PET-OMAD-S (machine-learned potential) gives a (111)-oriented dirhodium phosphide surface (Fm-3m, #225) (t_film = 9.5 Å) a γ_surf of 1.93 J/m².
EAM (force field) gives a (001)-oriented Ag3Au surface (C2/m, #12) (t_film = 14.7 Å) a γ_surf of 1.16 J/m².